Simulation summary

Ba3GeTe4 (space group Pmn21) | r²SCAN+rVV10 | a-axis hole effective mass: 0.62 m_0 | hole effective mass along the c axis: 1.5 m_0 | mh* (∥ b): 2.5 m_0